amorphous Al2O3 with 7.2 OH per nm², inhibitor layer of 1,3-diisopropylimidazol-2-ylidene (bound by IiPr → IiPr*), 1.11 nm² cell by HSE06-D3(BJ)//r²SCAN+rVV10 (remark: r2SCAN+rVV10 missed its lab check on layers' densities and losses; one more molecule would fit; one patch of a glass that a learned potential made; the slab has a lower form) → ΔE_rxn per added molecule, 0 → 0.9 nm⁻² -2.05 eV, ΔE_rxn per added molecule, 0.9 → 1.8 nm⁻² -0.53 eV
bare Cu(100), ordered monolayer of the amine C8H19N (R-NH2 → RNH2*, R = octyl) by optB88-vdW on rev-vdW-DF2 geometries (remark: not checked against measurements; a small difference, which magnifies errors; at one density or more, not every molecule is bonded to the surface) → incremental reaction energy per added molecule (3.94 → 4.51 nm⁻², negative if exothermic) -1.1 eV, incremental reaction energy per added molecule (4.51 → 5.26 nm⁻², negative if exothermic) -1.2 eV
bare Cu2O(111), ordered monolayer of the phosphonic acid C11H25O4P (R-PO(OH)2 → RPO3H* + H*, R = 11-hydroxyundecyl, H* on a surface anion) by optB88-vdW on rev-vdW-DF2 geometries (remark: not checked against measurements; a non-stoichiometric surface may be more stable; a small difference, which magnifies errors; at one density or more, not every molecule is bonded to the surface; at one density or more, protons moved, so the layer isn't quite the equation's product; at one density or more, includes a rearrangement of the surface) → incremental reaction energy per added molecule (3.23 → 4.84 nm⁻², negative if exothermic) -3.2 eV
amorphous SiO2 with 4.1 OH per nm², inhibitor layer of isopropanol (bound by iPrOH → C3H7O* + H*, opening a bond of the surface), 1.45 nm² cell by r²SCAN+rVV10 (remark: this method missed its lab check on layers' densities and losses; one patch of a glass that a learned potential made; sensitive to the site; the slab has a lower form; this layer may not form) → ΔE_rxn per added molecule, 0 → 0.7 nm⁻² -1.43 eV
clean (0001) facet of Ru, inhibitor layer of butanethiol (bound by BuSH → C4H9S* + ½ H2), slab cell with a surface area of 1.57 nm² by optB88-vdW//r²SCAN+rVV10 (remark: r2SCAN+rVV10 missed its lab check on layers' densities and losses) → ΔE_rxn per added molecule, 4.4 → 5.1 nm⁻² -1.73 eV, ΔE_rxn per added molecule, 5.1 → 5.7 nm⁻² -1.90 eV, ΔE_rxn per added molecule, 5.7 → 6.3 nm⁻² -0.03 eV
clean (110) facet of Mo, inhibitor layer of C6H6 (bound by C6H6 → C6H5* + ½ H2), slab cell with a surface area of 1.54 nm² by optB88-vdW//r²SCAN+rVV10 (remark: r2SCAN+rVV10 missed its lab check on layers' densities and losses) → ΔE_rxn per added molecule, 0 → 0.7 nm⁻² -1.65 eV, ΔE_rxn per added molecule, 0.7 → 1.3 nm⁻² -1.45 eV, ΔE_rxn per added molecule, 1.3 → 2 nm⁻² -1.43 eV, ΔE_rxn per added molecule, 2 → 2.6 nm⁻² -1.08 eV, ΔE_rxn per added molecule, 2.6 → 3.3 nm⁻² 0.78 eV
bare monoclinic WO3(001), ordered monolayer of the sulfonic acid C4H10O3S (R-SO3H → RSO3* + H*, R = butyl, H* on a surface anion) by r²SCAN+rVV10 on rev-vdW-DF2 geometries (remark: not checked against measurements; a small difference, which magnifies errors; at one density or more, protons moved, so the layer isn't quite the equation's product) → incremental reaction energy per added molecule (1.84 → 3.69 nm⁻², negative if exothermic) -1.6 eV
clean (110) facet of W, inhibitor layer of 1-hexyne (bound by BuCCH → C6H9* + ½ H2), slab cell with a surface area of 1.48 nm² by r²SCAN+rVV10 (remark: this method missed its lab check on layers' densities and losses) → ΔE_rxn per added molecule, 0 → 0.7 nm⁻² -4.21 eV, ΔE_rxn per added molecule, 0.7 → 1.3 nm⁻² -4.36 eV, ΔE_rxn per added molecule, 1.3 → 2 nm⁻² -4.32 eV, ΔE_rxn per added molecule, 2 → 2.7 nm⁻² -4.42 eV, ΔE_rxn per added molecule, 2.7 → 3.4 nm⁻² -4.01 eV, ΔE_rxn per added molecule, 3.4 → 4 nm⁻² -3.74 eV